Simulation summary

r2SCAN meta-GGA run on Ti2CaSrO6 (Cmcm) finished: calculated band gap = 2.4 eV
DFT-LDA run on MoHfSeTe3 (P3m1), (0001) biaxial strain, ε = +2% finished: calculated band gap = 0.0 eV